Computed values

Within SevenNet-0 (machine-learned potential), Hf3VO8 [P-4m2] is found to have a volume of 10.9 Å³/atom.

Within GLLB-SC, ordered In₀.₅Al₀.₅Se [I4̄2d, #122] (at 2 GPa) is found to have an effective mass of electrons of 0.34 m_e.